Formula  Symmetry  Case  Functional  Remark  Result
tetragonal Ca₂Pt₃CuGa₄  No. 115  La substitutional on Ca, on 1 of 8 sublattice sites  PET-MAD-S 1.6 (machine-learned potential)  -  ΔE_sub -0.61 eV
MgZrSb  -  slab cut parallel to the (001) plane, about 7 Å thick, orientation given in the ordered crystal's axes, with zinc in place of the outermost magnesium  WC  -  electron work function 4.38 eV
monoclinic CsNaPtAs₂  No. 15  neutral As vacancy defect, 30-atom supercell, elemental reference states  GGA-PBEsol  doubtful  formation energy 1.72 eV
Heusler TiCo2Al  Fm-3m  Pt substituting for Ti, 1 in 8  r²SCAN  -  density of electronic states g(E) within roughly 0.4 eV on either side of the Fermi level 0.343 states/eV per atom; spin polarization P close to the Fermi level 64.54 %; maximum spin magnetic moment on a single atom 1.115 μ_B